Computed values

[r2SCAN+rVV10] α-cristobalite SiO2(101) with 4.9 single silanols per nm², gain peak (mostly the scissor of NH2 bonded to N) in the infrared difference spectrum (after less before, reacting groups only, field normal to the surface, 20 cm-1 line width) of the step O-MoCl4* + N2H4 → O-MoCl3(NHNH2)* + HCl (earlier: MoCl5 binds at O-H and loses Cl as HCl), 1.6 nm² cell (remark: not checked against measurements; the product may have lower forms): increase in IIR per cell, reported as one line of the same peak amplitude = 6.6 km/mol